[DFT (r2SCAN)] TaBi2O5F [Pca21, orthorhombic]: r2SCAN gap without SOC = 3.04 eV
[DFT (r2SCAN)] Sn3KBr7 [C2/m, monoclinic]: r2SCAN gap without SOC = 2.09 eV
[DFT (r2SCAN)] Ca2O2Cl2 [C2/m, monoclinic]: r2SCAN gap without SOC = 3.47 eV
[DFT (r2SCAN)] C18H16FNO2 [P21, monoclinic]: r2SCAN gap without SOC = 3.18 eV